Calculated properties

Mo1 Pt4 in I4/mmm, #139
functional: PBEsol+DMFT
largest long-lived d-shell local moment in the paramagnetic state: 0.135 μ_B
maximum short-time (τ = 0) d-shell moment: 1.774 μ_B
m*/m<sub>band</sub>: 1.037

Ag2 Ba2 In1 S2 Se4 Y1 in C2/m, #12, under uniaxial strain of -0.75% in the [100] direction
functional: hybrid DFT (HSE06)
lattice parameter a: 13.77 Å
unit cell dimension b: 4.206 Å
unit-cell edge length c: 10.61 Å
crystallographic density D<sub>x</sub>: 5.806 g/cm^3
mean nearest-neighbour distance: 2.715 Å
distance from sulfur to the closest atom in its first coordination shell: 2.541 Å